DFT results

Compound & Space group & System & Theory & Remark & Result \\
\hline
α-cristobalite SiO$_2$(101) slab bearing 4.9 single silanols (≡Si-OH) per square nanometer of surface & - & band of the O-H stretch of hydrogen-bonded OH bonded to Hf and Si (one mode per cell) at the reacting site after the step O-H* + HfI4 → O-HfI3* + HI, A$_{cell}$ = 1.6 nm² & HSE06-D3(BJ) & such values missed their lab check in r2SCAN+rVV10; the product may have lower forms & harmonic wavenumber 3607 cm-1 \\
sapphire (alumina) & - & nearest-neighbor C$_{Al}$–Y$_{Al}$ pair, charge +2, C1 symmetry, local vibrational mode: the highest of 3 & RPBE at r2SCAN's lattice & its lab check passed, but had no case like this & harmonic wavenumber 1409 cm-1 \\
bare Ru(0001) surface & - & band of the bend of CH bonded to two C, Pt and Ru (the highest in wavenumber of 8 such; one mode per cell) at the reacting site after the step Pt(MeCp)Me3 → C9H15Pt* + H* (Pt(MeCp)Me3 dissociates at a C-H bond of the ring's methyl), A$_{cell}$ = 1.0 nm² & rev-vdW-DF2 & such values missed their lab check in r2SCAN+rVV10; the product may have lower forms & harmonic wavenumber 1360 cm-1 \\
bare Ag(111) surface & - & band of the antisymmetric C-H stretch of CH3 bonded to N (4 modes per cell) at the reacting site after the step SiMe3(NMe2) → SiMe3* + NMe2*, A$_{cell}$ = 1.2 nm² & PBEsol & such values missed their lab check in r2SCAN+rVV10; the product may have lower forms & harmonic wavenumber (intensity-weighted mean) 2899 cm-1 \\
H/Si(110) (H-capped everywhere but the reacting site) & - & band of the bend of SiH bonded to three Si (the lower in wavenumber of 2 such; one mode per cell) beside the reacting site before the step SiH3CH3(g) → SiH2CH3* + H* (at two bonded surface atoms (bare Si and bare Si)), A$_{cell}$ = 1.3 nm² & rev-vdW-DF2 & - & harmonic wavenumber 568 cm-1 \\
HfZrO$_4$ (HZO) & Pc & nearest-neighbor Mg$_{Hf}$–N$_{O}$ pair, polar orthorhombic phase, Hf and Zr in alternate (001) planes, charge +3, at a 3-fold site of O, C1 symmetry, local vibrational mode: the 2nd highest of 3, an asymmetric O-N-O stretch & RPBE at r2SCAN's lattice & its lab check passed, but had no case like this & harmonic wavenumber 1197 cm-1 \\
β-Si$_3$N$_4$(0001) (NH$_2$: 6.0 nm⁻², NH: 6.0 nm⁻²) & - & band of the rock of NH2 bonded to Si (the higher in wavenumber of 2 such; 2 modes per cell) at the reacting site after the step Ru(chd)(CO)3 → Ru(chd)(CO)2* + CO (chd = 1,3-cyclohexadiene), A$_{cell}$ = 1.5 nm² & rev-vdW-DF2 & such values missed their lab check in r2SCAN+rVV10; the product may have lower forms; less sure, as it couples to atoms that were held & harmonic wavenumber (intensity-weighted mean) 865 cm-1 \\
GaN (gallium nitride) & - & nearest-neighbor B$_{Ga}$–N$_{i}$ pair, charge -1, Cs symmetry, local vibrational mode: the highest of 10, shared by the defect's N and B & r2SCAN & - & harmonic wavenumber 1241 cm-1; harmonic wavenumber (¹⁰B in place of ¹¹B at the defect's B) 1263 cm-1; harmonic wavenumber (¹⁵N in place of ¹⁴N at the defect's N) 1218 cm-1; harmonic wavenumber (¹⁵N in place of ¹⁴N at an N 1.48 Å from the defect's N) 1238 cm-1 \\